Calculated properties

Crystal, Space group, System, Method, Result
rhombohedral BFO, R3c, transition: Néel, "r2SCAN+U fit to orders, mean field", mean-field Néel temperature T_N from energy mapping 785 K
RbFeBrCl₂, Ibam, transition: Néel, r2SCAN fit to orders, mean-field Néel temperature T_N from energy mapping 325 K; Curie–Weiss temperature Θ_CW from exchange parameters fitted to magnetic orderings -397 K; magnon bandwidth W from a fit to the energies of magnetic configurations 43 meV; magnon speed from a fit to the energies of magnetic configurations 20.7 km/s
MnCl2, Pbcn, -, "r2SCAN+U+rVV10 fit to orders, mean field", mean-field Néel temperature T_N from energy mapping 145 K
NaMnBi, P4/nmm, transition: Néel, "r2SCAN+rVV10 fit to orders, mean field", mean-field Néel temperature T_N from energy mapping 969 K
FeClF₂, P4₂/mnm, transition: Néel, r2SCAN+U fit to orders, mean-field Néel temperature T_N from energy mapping 341 K; Curie–Weiss temperature Θ_CW from exchange parameters fitted to magnetic orderings -334 K; magnon bandwidth W from a fit to the energies of magnetic configurations 38 meV; magnon speed from a fit to the energies of magnetic configurations 12.2 km/s
Cr₂CCl₂, P-3m1, transition: Néel, r2SCAN+rVV10 fit to orders, mean-field Néel temperature T_N from energy mapping 2690 K; Curie–Weiss temperature Θ_CW from exchange parameters fitted to magnetic orderings -616 K; magnon bandwidth W from a fit to the energies of magnetic configurations 606 meV; magnon speed from a fit to the energies of magnetic configurations 115.2 km/s
TlCoBr3, R-3c, -, "r2SCAN+rVV10 fit to orders, mean field", mean-field Néel temperature T_N from energy mapping 477 K
Ba5Mn2Te2F10, R-3m, transition: Néel, r2SCAN+U fit to orders, mean-field Néel temperature T_N from energy mapping 443 K; Curie–Weiss temperature Θ_CW from exchange parameters fitted to magnetic orderings -983 K
Rb₂NiF₅, P4/mmm, transition: Néel, "r2SCAN+U fit to orders, mean field", mean-field Néel temperature T_N from energy mapping 285 K
CoRh₂Se₄, Fd-3m, transition: Néel, "r2SCAN+rVV10 fit to orders, mean field", mean-field Néel temperature T_N from energy mapping 506 K
CsNiBr3, Pm-3m, transition: Néel, "r2SCAN+rVV10 fit to orders, mean field", mean-field Néel temperature T_N from energy mapping 789 K
Mn₂CrO₆, P-1, transition: Néel, r2SCAN+U fit to orders, mean-field Néel temperature T_N from energy mapping 247 K; Curie–Weiss temperature Θ_CW from exchange parameters fitted to magnetic orderings 143 K; magnon bandwidth W from a fit to the energies of magnetic configurations 130 meV; magnon speed from a fit to the energies of magnetic configurations 4.6 km/s